{"formula": "Nb2 Ru1", "sg": "Fmmm, no. 69", "xc": "DFT-r2SCAN", "theoretical VBM–CBM gap [eV]": 0.0}
{"formula": "KMnCl3 (potassium manganese trichloride)", "sg": "P4/mbm, no. 127", "xc": "WC", "remark": "not the ground state", "theoretical VBM–CBM gap [eV]": 1.0}
{"formula": "NbMo2SSe5", "sg": "Cm", "case": "sheet, 1 layer", "xc": "HSE06+D3(BJ)", "theoretical VBM–CBM gap [eV]": 0.0}
{"formula": "Co1 Nb1 Te2", "sg": "P3m1, no. 156", "case": "ultrathin sheet, 3 monolayers", "xc": "r2SCAN+D3(BJ)", "theoretical VBM–CBM gap [eV]": 0.0}
{"formula": "orthorhombic AISe", "experimental value": "AgInSe2 (I-42d): band gap = 1.18 eV", "xc": "HISS", "theoretical VBM–CBM gap [eV]": 1.5}
{"formula": "Au4 Ba1 La1", "sg": "I-4m2, no. 119", "case": "(100)-oriented surface, 8.4 Å thick film", "xc": "DFT-r2SCAN", "theoretical VBM–CBM gap [eV]": 0.0}
{"formula": "Al3 Cu4", "sg": "R3m, no. 160", "case": "(11-20)-oriented surface, 4.1 Å thick film", "experimental value": "bulk Al3 Cu4 (monoclinic): band gap = 0 eV (metallic, no gap)", "xc": "HISS", "theoretical VBM–CBM gap [eV]": 0.0}
{"formula": "ordered Cd0.875Hg0.125O", "sg": "Cmmm, no. 65", "xc": "HSE06+D3(BJ)", "theoretical VBM–CBM gap [eV]": 0.2}
{"formula": "Ag1 Mg2 Sr1", "case": "(001)-oriented film, ≈13 Å thick, Mg → Cd substitution at the outermost Mg sites", "xc": "DFT-HSE06", "theoretical VBM–CBM gap [eV]": 0.0}
{"formula": "Co2 Pt1 Si2", "case": "(100)-oriented film, ca. 13 Å thick, in the ordered crystal's own setting, outermost Co sites occupied by Ir", "xc": "DFT-HSE06", "theoretical VBM–CBM gap [eV]": 0.0}
{"formula": "ordered LiSrAs0.5P0.5", "sg": "Pmc2_1, no. 26", "xc": "GW (G0W0@HSE06)", "theoretical VBM–CBM gap [eV]": 2.2}
{"formula": "Au1 Cu3 In1", "sg": "Imma, no. 74", "case": "(001)-oriented surface, 6.4 Å thick film", "xc": "DFT-HSE06", "theoretical VBM–CBM gap [eV]": 0.0}
{"formula": "In8Al4P6Sb5As", "sg": "Cm", "xc": "DFT-PBEsol", "theoretical VBM–CBM gap [eV]": 0.0}
{"formula": "V4GeSiN2", "sg": "P-6m2", "xc": "r2SCAN+D3(BJ)-ATM+SOC", "theoretical VBM–CBM gap [eV]": 0.0}
{"formula": "Mg1 O6 Si2 Sn1", "sg": "C2/c, no. 15", "xc": "DFT-PBEsol", "theoretical VBM–CBM gap [eV]": 3.2}
{"formula": "Sc5Sb4Se", "sg": "I4/m", "xc": "MS0", "theoretical VBM–CBM gap [eV]": 0.0}
{"formula": "Sr3Al2O6 (tristrontium aluminate)", "sg": "I4/mmm, no. 139", "case": "(101)-oriented surface, 3.7 Å thick film", "experimental value": "bulk Sr3Al2O6 (Pa-3): band gap = 6.3 eV", "xc": "DFT-HSE06", "theoretical VBM–CBM gap [eV]": 4.0}
{"formula": "Au3 In1 Mg4", "sg": "R-3m, no. 166", "case": "(10-10)-oriented surface, 4.1 Å thick film", "xc": "DFT-HSE06", "theoretical VBM–CBM gap [eV]": 0.0}
{"formula": "TaSe2 (tantalum(IV) selenide)", "sg": "Cmce, no. 64", "experimental value": "TaSe2 (2H, P63/mmc): band gap = 0 eV (a metal, no gap)", "xc": "DFT (LDA)", "theoretical VBM–CBM gap [eV]": 0.0}
{"formula": "As4 Cd1 Ge1 In2", "sg": "I-42m, no. 121", "case": "(100)-oriented surface, 6.0 Å thick film", "xc": "DFT-r2SCAN", "theoretical VBM–CBM gap [eV]": 0.7}
{"formula": "SrCaI4", "sg": "P2/m", "case": "sheet, 2 layers", "xc": "HSE06+D3", "theoretical VBM–CBM gap [eV]": 5.0}
{"formula": "Al2 O5 Zr1", "sg": "Cmcm, no. 63", "xc": "DFT-HSE06", "theoretical VBM–CBM gap [eV]": 6.5}
{"formula": "Cl6 Li2 Os1", "sg": "R-3, no. 148", "case": "ultrathin sheet, 2 monolayers", "xc": "DFT-r2SCAN", "theoretical VBM–CBM gap [eV]": 0.0}
{"formula": "Ba4 Bi5 Sn2", "sg": "P2/m, no. 10", "xc": "DFT-HSE06", "theoretical VBM–CBM gap [eV]": 0.0}